When the LiNb2S4(1 1 -4) surface in C2/m is calculated with r²SCAN+rVV10, the surface energy is 0.5 J/m2.

When the Sr3Mg8Rh4(1 0 0) surface in Fm-3m is calculated with DFT-r2SCAN, the surface energy is 0.8 J/m2.

We ran DFT-r2SCAN on the WNiP6(0 1 0) surface in C2/m (remark: perhaps lowered by a distortion) and found that its surface energy is 0.6 J/m2.

We ran DFT-r2SCAN on the SrZrVGeO(2 0 1) surface in P4/nmm (remark: perhaps lowered by a distortion) and found that its surface energy is 1.6 J/m2.

We ran DFT-r2SCAN on the (32-2) surface of Mg5TeSe3S in P1 and found that its surface energy is 0.5 J/m2.

We ran DFT-r2SCAN on the Ta2Co3Ga(21-30) surface in P6_3/mmc and found that its surface energy is 2.7 J/m2.

We ran r²SCAN+U on the Ca4Fe14O25(0001) surface in R32 and found that its surface energy is 1.5 J/m2.

When the B10O9N4(0001) surface in P-6 is calculated with DFT-r2SCAN, the surface energy is 0.0 J/m2.

We ran DFT-r2SCAN on the (010) surface of Ta2O5 in C2/m and found that its surface energy is 0.9 J/m2.

We ran DFT-r2SCAN on the NaBaHfSbO6(1 1 0) surface in P4/nmm and found that its surface energy is 1.3 J/m2.

We ran r²SCAN+rVV10 on the strontium calcium orthosilicate(1 0 0) surface in P2_1/c and found that its surface energy is 1.1 J/m2.

When the (100) surface of CdGeN2 in Pna21 is calculated with DFT-r2SCAN, the surface energy is 1.5 J/m2.

We ran DFT-r2SCAN on the ThPdIn(20-21) surface in P-62m and found that its surface energy is 1.3 J/m2.

When the (10-10) surface of InAlS3 in P61 is calculated with DFT-r2SCAN (remark: perhaps lowered by a distortion), the surface energy is 0.7 J/m2.

When the chalcopyrite silver thioaluminate(2 1 1) surface is calculated with r²SCAN+rVV10, the surface energy is 0.8 J/m2.

We ran DFT-r2SCAN on the tantalum(II) oxide(1 0 0) surface in C2/m and found that its surface energy is 1.4 J/m2.